Calculated properties

Crystal	Space group	Case	Method	Remark	Result	expt.
AlCuIrZr	F-43m	-	SevenNet-l3i5 (machine-learned potential)	-	elastic constant C11 173.3 GPa; elastic constant C12 185.1 GPa; elastic constant C44 4.54 GPa	-
BiPO4	Cmcm	-	LDA	-	formation energy -2.31 eV per atom	BiPO4 (monoclinic, P21/c): formation enthalpy -1173 kJ/mol
InOCl	Pmmn	-	AFQMC	-	cohesive energy 3.888 eV/atom	-
MoWTaHf	Pm	-	r2SCAN	-	mean distance from the Hf site to its 14 nearest neighbours 3.027 Å	-
post-perovskite MgGeO3	-	+2% biaxial strain in the (010) plane	r2SCAN	-	lowest optical phonon at the zone centre (negative if imaginary) 94.84 cm⁻¹; mean electronic relative permittivity 3.735; long-wavelength refractive index (mean over directions) 1.933	unstrained MgGeO3 (phase not stated): refractive index 1.755 (at 589 nm, middle principal value)
PbCa2S3	P-3m1	-	PET-MAD-S 1.6 (machine-learned potential)	-	elastic constant C44 46.09 GPa; Poisson's ratio (Hill average) 0.241; longitudinal speed of sound in a polycrystal 4.951 km/s; transverse speed of sound in a polycrystal 2.893 km/s; elastic Debye temperature 328.9 K	-
RhAlCl6	C2	-	vdW-DF3-opt2	doubtful	mean electron effective mass 3.49 electron masses	-
BaBi2O4	R-3m	-	r²SCAN+D3(BJ)	-	mean electron effective mass 1.78 electron masses	-
ZnK3F6	P-1	-1.5% biaxial strain in the (001) plane	PBEsol	-	volume 16.2 Å³ per atom	-
Sn2Mg2Sr	I4/mmm	-	PBEsol	-	volume 27.6 Å³ per atom	-
Ta2BP	P63/mmc	-	PBEsol	-	bulk modulus 236 GPa	-
Bi2PtZr6	P-62m	-	OFR2	-	density of states within about 0.4 eV of the Fermi level 0.721 states/eV per atom	-
CuSrAsF	P4/nmm	-	SevenNet-0 (machine-learned potential)	without LO-TO splitting	highest zone-center phonon frequency 278 cm⁻¹	-
Ca2Pd2Sn	Immm	-	PBEsol	without LO-TO splitting	highest zone-center phonon frequency 200 cm⁻¹	-
AlFeCo2	Fm-3m	-3% biaxial strain in the (001) plane	PBEsol	without LO-TO splitting	highest zone-center phonon frequency 377 cm⁻¹	-
CaK2Cl4	C2/m	-	r²SCAN+D3(BJ)	without LO-TO splitting	highest zone-center phonon frequency 255 cm⁻¹	-